the aqueous equilibrium [Pb(C2H6O7P2)(H2O)3] ⇌ [Pb(C2H5O7P2)(H2O)3]⁻ + H⁺, ligand, in any protonation state: 1-hydroxyethane-1,1-diphosphonate by PBE0-D3(BJ)/SMD//B3LYP-D4 with no outer waters and a literature proton hydration energy (remark: the same calculation in ωB97M-V/SMD missed its lab check; the method's mean absolute error on like measurements is 4.1 log units) -> ionisation constant pKa at 25 °C 8.4
gallium substituting for hafnium near the interface of amorphous HfO2 on amorphous InGa3Zn2O8, distance to interface 2 = 1.5 Å, in a-HfO2, O coordination number 6 by r²SCAN (remark: one site in one model; includes a wider rearrangement of the stack; involves a charge at which the stack's own anions bond to each other; the same calculation in HSE06 missed its lab check) -> disproportionation energy U_eff for 2 D^q → D^(q+1) + D^(q−1), q = 0 0.09 eV
amorphous indium zinc oxide with an atomic In:Zn ratio of 1:3, Zn atom (bonded to 4 O; 3.73 Å from the defect) at interstitial H (charge -1; as H on metal; nearest metals Zn at 1.6 Å, Zn at 1.7 Å, In at 3.0 Å, Zn at 3.0 Å and In at 3.1 Å) by LAK on r2SCAN geometries (remark: such values missed their lab check; a learned potential made the glass; the structure isn't a minimum in HSE06; usually not the lowest form at this charge) -> ⁶⁷Zn NQCC (C_Q) 23.1 MHz
SiO2 on strained Si0.75Ge0.25(110), lattice-matched in-plane to Si, Si dangling bond (backed by three Si, a centre of the Pb family) near the interface, 0.7 Å into the Si0.75Ge0.25 from interface 2, total charge 0, reaction: Si-H + HF → Si-F + H2 by r2SCAN+rVV10 + transition-state theory with a kT/h prefactor (remark: one path at one site in one model; an end point may not be fully relaxed; not checked against measurements) -> log₁₀ of the forward reaction rate (s⁻¹) including zero-point energy at 125 °C -2.2, log₁₀ of the forward reaction rate (s⁻¹) including zero-point energy at 400 °C 4.2
the gas-phase oxidative addition NiCl2 + SiHCl3 → NiH(SiCl3)Cl2 by PBE0-D3(BJ)//ωB97X-D3(BJ) (remark: the same calculation in ωB97M-V missed its lab check on activation energies; the saddle lies below the product; part of the path wasn't followed, so the barrier may be higher; a far lower saddle may exist) -> enthalpy of activation at 298 K from the separated reactants, triplet pathway 202.2 kJ mol⁻¹
amorphous gallium zinc oxide with an atomic Ga:Zn ratio of 1:5, O atom (bonded to 4 Zn; 2.81 Å from the defect) at an O vacancy (charge +2; the missing O was bonded to 5 Zn; nearest metals Zn at 2.3 Å, Zn at 2.3 Å, Zn at 2.4 Å, Zn at 2.6 Å and Zn at 2.7 Å) by r²SCAN (remark: such values missed their lab check; a learned potential made the glass; includes a lasting rearrangement of the glass) -> C_Q (e²qQ/h) of ¹⁷O -4.36 MHz, electric field gradient asymmetry parameter 0.20
m-HfO2, substitutional Hg impurity at the Hf site, charge -1, spin 1/2, about C1 symmetry, nucleus: Hg with 6 O at 2.12 to 2.40 Å, part of the defect, 2.21 Å from the atom with the most spin by HSE (remark: the isotropic part lacks core polarization) -> smallest principal ¹⁹⁹Hg hyperfine interaction constant by absolute value -1608 MHz, ¹⁹⁹Hg principal hyperfine constant A2 (middle in magnitude) -1676 MHz, principal ¹⁹⁹Hg hyperfine coupling largest in magnitude -1991 MHz
gaseous SnCl2(OEt), name: dichloro(ethoxo)tin by binary-encounter-Bethe (BEB) theory on G0W0 levels//ωB97X-D3(BJ) (remark: not checked against measurements) -> Maxwellian electron-impact ionization rate coefficient at Te = 2 eV 3.7e-16 m³/s, Maxwellian electron-impact ionization rate coefficient at Te = 3 eV 3.4e-15 m³/s, Maxwellian electron-impact ionization rate coefficient at Te = 5 eV 2.4e-14 m³/s, Maxwellian electron-impact ionization rate coefficient at Te = 10 eV 1.3e-13 m³/s
Cd1 Te1, cadmium divacancy, charge -2, atom: Te with 3 Cd at 2.77 to 2.80 Å, 2.6 Å from the defect by HSE06 ΔSCF on r2SCAN geometries (remark: such values missed their lab check, which had only other elements) -> change in tellurium 3d binding energy from its perfect-crystal value -1.08 eV
rutile GeO2 (P42/mnm), Fe on Ge's site, net spin 2 μB at charge 0 and 3 μB at charge -1, in a metastable form at charge -1 by r2SCAN + one-dimensional multiphonon theory with HSE06 coupling (remark: a lower electronic state was found; other routes probably dominate; such values missed their lab check badly, and real capture can be far faster) -> σp(T = 300 K) for direct multiphonon capture of a hole at a defect of charge -1 5.1e-21 cm²
HfF4 surface with (-111) orientation, reaction HfCl* + F* + SiCl4(g) → HfCl2* + SiFCl3(g) at a top Hf atom (originally bonded to 6 F), 1.78 nm² surface cell by HSE06-D3(BJ)//r2SCAN+rVV10 (remark: not checked against measurements) -> ligand uptake energy (negative = exothermic) -0.32 eV
shorted capacitor of wurtzite Al0.67Sc0.33N (0001) on Pt(111) and under Ti(0001), 8 cation planes thick, ordered alloy with zigzag chains of the rarer cation, fcc Pt and hcp Ti strained to fit the film, single domain, at the bottom electrode by PBEsol with a finer k-mesh on r2SCAN+rVV10 geometries (remark: the same calculation in r2SCAN+rVV10 missed its lab check; an electrode reconstructed; an interface reacted; includes any change in the interface's bonding) -> ΔΦB for electrons (P away from electrode − P toward electrode) -0.75 eV
Zr-O bond breaking by HF2⁻(aq) in ZrO2 modeled as a Zr(OH)3-OZr(OH)3 cluster, with 2 extra explicit water molecules and 1 M etchant, route where the new group first attaches to the metal by B3LYP-D4/C-PCM (remark: this method missed its lab check; the metal has fewer neighbors than in many solids, so may react far more easily than its film; the metal may hold too few waters; ωB97M-V's barriers on metals are below measured ones; forms with a further bridge, which can be much lower, were left out) -> Gibbs free energy at 25 °C of the upper point relative to the lower point (points taken from the ωB97M-V barrier) 56.6 kJ mol⁻¹
the reaction NH3* → NH2* + H* on Ru(0001) precovered with 11.8 F per nm², 1.02 nm² cell by harmonic transition-state theory on rev-vdW-DF2 (remark: this method missed its lab check on clean surfaces' barriers; the barrier may be too high, as the path starts above the reactants' lowest state) -> log10 of the forward rate constant in s⁻¹ at 200 °C -12.5, log10 of the forward rate constant in s⁻¹ at 300 °C -8.1, log10 of the forward rate constant in s⁻¹ at 400 °C -5.1, common logarithm of the rate constant of the back reaction in s⁻¹ per site, at 300 °C and unit coverages 5.8, log10(reaction probability per collision from the gas) at 300 °C, site blocking by the layer ignored -6.6
cubic SrTiO3 (Pm-3m), substitutional Be impurity at the Ti site by HSE (remark: the host's gap is unsure) -> ε(−2/+2) − Ev 1.09 eV, Ec − ε(−2/+2) 2.24 eV
bare Ir(111), band of the antisymmetric N-C stretch of CH3 bonded to N (mixed with the rock of CH3 bonded to N; the 2nd highest in wavenumber of 3 such; one mode per cell) at the reacting site after the step Ti(NMe2)4 → Ti(NMe2)3* + NMe2*, 1.0 nm² cell by rev-vdW-DF2 (remark: not checked against measurements; the product may have lower forms) -> infrared intensity per cell for polarization perpendicular to the surface 0.4 km/mol
α-cristobalite SiO2(101) terminated by 4.9 non-geminal single silanol groups per nm², reaction O-Co(C5H5)* + MeOH → O-Co(OMe)* + CpH (co-reactant's ligand exchange; following O-H* + CoCp2 → O-Co(C5H5)* + CpH; the grafted Co is bonded to one O and one OH of the surface), 1.63 nm² surface cell by ωB97M-V//r2SCAN+rVV10 (remark: not checked against measurements; the reference surface isn't in its lowest form; the reference surface relaxed to a lower form) -> ΔE_rxn from the separated reactants to the separated products 0.52 eV, pre-desorption reaction energy, from separated reactants to adsorbed products -0.39 eV, energy of desorption of the gaseous product 0.91 eV
Hf1 O4 Zr1 (Pc), substitutional C impurity at the O site neighboring a substitutional Ga impurity at the Hf site, polar orthorhombic phase, Hf and Zr in alternate (001) planes, charge -3, on the O site with 2 Hf at 2.12 to 2.24 Å and 2 Zr at 2.15 to 2.26 Å, atom: Zr with 6 O at 2.11 to 2.30 Å and 1 C at 2.15 Å, 2.2 Å from the defect by HSE06 ΔSCF on r2SCAN geometries (remark: such values missed their lab check, which had only other elements) -> change in zirconium 3d binding energy from its perfect-crystal value -1.84 eV
Ni adsorbed on free-standing single-layer 2H-WS2 with 2% biaxial compressive strain by r2SCAN+rVV10 (remark: not checked against measurements) -> uncharged-defect formation energy (μ_Ni from bulk fcc Ni) 1.93 eV
amorphous indium gallium oxide with an atomic In:Ga ratio of 1:2, In atom (bonded to 6 O at 2.08 to 2.39 Å), pristine structure from quench run 6 by HSE06 on r2SCAN geometries (remark: such values missed their lab check, which had only other elements; a learned potential made the glass) -> quadrupole coupling constant C_Q of ¹¹⁵In 235 MHz
decomposition of chemisorbed or physisorbed CH3C(C)C(CH)CH3 to surface-bound CH3C(C)C(C)CH3 and H on Al/Ru-terminated RuAl(110) by optB88-vdW//rev-vdW-DF2 (remark: the same calculation in rev-vdW-DF2 missed its lab check) -> activation energy (Ea) relative to the adsorbed reactant state 0.20 eV
M-phase (P21/c) Hf0.5Zr0.5O2 (-111) film with 6 layers of metal ions and vacuum on both sides, alternating Hf/Zr cation planes, unpassivated, 2 Lu_Hf + 1 V_O per 44 Å² surface cell, dopants in the subsurface (second) cation layer by LDA on r2SCAN+rVV10 geometries (remark: not checked against measurements; includes a move of the O vacancy to the surface) -> Lu dopant solution energy vs. bixbyite Lu2O3 taken in and monoclinic HfO2 expelled 0.091 eV per Lu, E_vac offset change vs. undoped film (dopant-side face − far face) -0.69 eV
clean AlN(10-10) slab, I atom (in H2ISi; bonded to Si, and to Al of the surface) of reacted SiH2I2 (split into H2ISi (on Al and N) and I (on Al)), areal coverage of 1.08 per square nanometer by r2SCAN on r2SCAN+rVV10 geometries (remark: other products may be lower) -> Bader charge on I in the ground state -0.63 e, I Bader charge (core-hole state, incl. hole charge) 0.03 e, core-hole-induced increase in the adsorbate's Bader electron count (overestimates CT) 0.20
hydrogen interstitial defect in amorphous In-Sn-Zn oxide of metal composition In:Sn:Zn = 1:1:1 by HSE (remark: a learned potential made the glass; the activation energy is too high, to judge by measurements on In-Ga-Zn oxides) -> standard deviation across samples of the long-range diffusion barrier starting from the lowest-energy site, charge +1 0.20 eV